| compound | system | theory | remark | result |
|---|---|---|---|---|
| a-InGaZnO₄ obtained at a quenching rate of 270 K ps⁻¹ | Zn atom (with a share of the trapped electrons; neighbours O at 2.02, 2.04 and 2.19 Å; nearest metal Ga at 2.64 Å; 1.73 Å from the defect) at an O vacancy (charge 0; the missing O was bonded to 1 In, 2 Ga and 1 Zn; nearest metals Ga at 1.5 Å, Zn at 1.7 Å, Ga at 2.4 Å, In at 2.5 Å and In at 3.5 Å) | HSE06 ΔSCF on r2SCAN geometries | not checked against measurements; a learned potential made the glass | core-level Zn 2p binding-energy shift (relative to its element's mean in the defect-free film) 0.01 eV |
| the gas-phase silylation AlF3 + SiHCl3 → Al(SiCl3)F2 + HF | - | transition-state theory with Eckart tunneling on PBE0-D3(BJ)//ωB97X-D3(BJ) | not checked against measurements | log10 of the rate constant in cm³ molecule⁻¹ s⁻¹ (100 °C, high-pressure limit) -35.0; log10 of the rate constant in cm³ molecule⁻¹ s⁻¹ (200 °C, high-pressure limit) -30.5; log10 of the rate constant in cm³ molecule⁻¹ s⁻¹ (300 °C, high-pressure limit) -27.6; log10 of the rate constant in cm³ molecule⁻¹ s⁻¹ (400 °C, high-pressure limit) -25.5 |
| reaction Mo(N(CH3)2)4* → Mo(N(CH3)2)3* + N(CH3)2* on Mo(110) | - | r2SCAN+rVV10//rev-vdW-DF2 | this method puts whole depositions too far uphill | reaction energy (each species adsorbed separately) -1.57 eV |
| gaseous RuCl(CO)4⁻ | singlet, anion of: tetracarbonylchlororuthenium | ωB97X-D3(BJ) | - | Hirshfeld charge on the Ru atom 0.14 e; Hirshfeld charge on the Cl atom -0.43 e; least positive Hirshfeld charge on one carbonyl ligand -0.18 e; most positive Hirshfeld charge on one carbonyl ligand -0.17 e |
| isolated Cu adatom on W(110) under 1.5% biaxial tensile strain | - | transition-state theory on RPBE with r2SCAN+rVV10's prefactor | not checked against measurements | rate per path of hopping in the easiest direction (25 °C) 2.5e+07 s⁻¹; rate per path of hopping in the easiest direction (100 °C) 2.1e+08 s⁻¹; rate per path of hopping in the easiest direction (250 °C) 2.2e+09 s⁻¹; rate per path of hopping in the easiest direction (400 °C) 8.3e+09 s⁻¹ |
| HF adsorbed on fluorinated monoclinic HfO2(-111), with 18.3 F per nm² | coverage 0.76 per nm², intact | r2SCAN+rVV10 | the surface is metastable, as it has a lower form; a bond of the surface opens | shortest bond from adsorbate F to surface Hf 2.25 Å; shortest hydrogen bond (F-H···F, from the adsorbate's H to the acceptor) 1.34 Å; largest change in F-H bond length on adsorption 0.084 Å |
| 4-layer stack of InSe in AbbA CaaC BccB CbbC stacking | sites lettered from the bottom, anions in capitals | r2SCAN+rVV10 | not checked against measurements | valence band maximum relative to the vacuum above (at 0.11 of the way from Γ to K) -5.724 eV; share of the valence band maximum on layer 1 from the bottom 16 %; share of the valence band maximum on layer 2 from the bottom 36 %; share of the valence band maximum on layer 3 from the bottom 35 %; share of the valence band maximum on layer 4 from the bottom 14 %; conduction band minimum relative to the vacuum above (at Γ) -4.545 eV |
| near-interface O vacancy in a-Al₂O₃/β-Ga₂O₃(-201) | 4.4 Å into the amorphous Al2O3 from interface 2, at a site bonded to 3 Al | HSE06 | one site in one model; shallow levels aren't counted; a nearby site is lower; a lower state of another sort isn't counted; a lower structure may be missing | stable charge with the Fermi level at the VBM of β-Ga2O3 2 e; stable charge with the Fermi level at the CBM of β-Ga2O3 1 e |
| a-In–Ga–Zn–O with cation ratio In:Ga:Zn = 2:2:1 | O atom (bonded to 1 In and 3 Ga; 3.74 Å from the defect) at interstitial H (charge +1; as a hydroxyl; nearest metals Ga at 2.3 Å, Ga at 2.5 Å, Ga at 2.5 Å, In at 2.6 Å and Zn at 3.0 Å) | HSE06 on r2SCAN geometries | such values missed their lab check; a learned potential made the glass | quadrupole coupling C_Q of ¹⁷O 2.95 MHz |
| Cl substituting for Co at the Σ9 (221)[1-10] symmetric tilt grain boundary in fluorite CoSi2 | substituting on the most open Co site, one solute atom per 1.27 nm² | r2SCAN | not checked against measurements | segregation energy from a substitutional site in bulk CoSi2 (negative if bound) 0.03 eV |
| the gas-phase reaction TaCl3 → TaCl2 + Cl | - | PBE0-D3(BJ) | a ground state's spin is unsure | bond dissociation enthalpy at 298 K 454.4 kJ/mol; reaction entropy at 298 K and 1 bar 128 J/(mol K) |
| abstraction TiF₄(g) + SiCl₃(g) → TiF₃(g) + SiCl₃F(g) | - | r2SCAN-D4//ωB97X-D3(BJ) | the same calculation in ωB97M-V missed its lab check on transition metals' reaction enthalpies | reaction enthalpy at 298 K -47.8 kJ/mol |
| aqueous [Zn(C2H3N3)2(H2O)4]²⁺ | octahedral, singlet, ligand bound by 2 ring N, protonated at ring N ×2; ligand, in any protonation state: 1,2,4-triazole | ωB97M-V/SMD//B3LYP-D4 with no outer waters | - | Wiberg bond order from Zn to the ligand's ring N 0.15; Wiberg bond order from Zn to water 0.10 |
| the aqueous oxidation of the Si-Si bond of SiH2(OH)-SiH2SiH3 (a cluster model of silicon) by H2O2 | 3 further explicit waters, etchant at 1 mol/L, multistep oxidation | ωB97M-V/SMD//B3LYP-D4 | this method missed its lab check; the change with temperature is unreliable | Gibbs energy barrier at 80 °C (largest rise from the reactants or any minimum reached first) 118.9 kJ/mol; log10 of the Eyring rate per bond in s⁻¹ (80 °C, 1 mol/L of etchant) -4.7 |
| second transition state in the aqueous cleavage of the Si-Ge bond of Si(GeH3)(OH)2-GeH3 (a cluster model of SiGe) by HF2⁻ with NH4⁺ | 3 further explicit waters, etchant at 1 mol/L, its parts already together, associative path; at this point: Si-Ge breaks | ωB97M-V/SMD//B3LYP-D4 | - | Si-Ge Wiberg bond order (bond to the leaving group) 0.34; intrinsic atomic orbital charge on the central Si 1.47 e; intrinsic atomic orbital charge on the leaving Ge -0.28 e |
| a 3-atom Rh cluster on Si(100)-(2×1), with one OH and one H on each dimer, and every OH on the same side of the row | lowest form found, including any reaction with the surface | rev-vdW-DF2 | the same calculation in r2SCAN+rVV10 missed its lab check; may include a change of the surface itself; an atom lies within the surface; it reacts with the surface, and a lower structure may well be missing | binding energy per atom against isolated adatoms (positive if bound) 0.70 eV; energy per atom relative to the bulk metal 0.20 eV; binding energy per atom against free atoms (positive if bound) 5.91 eV |